Calculations on sodium bismuth sulfide (P4/mmm) with PBE yield an energy relative to the Fdd2 order of 82.63 meV/atom.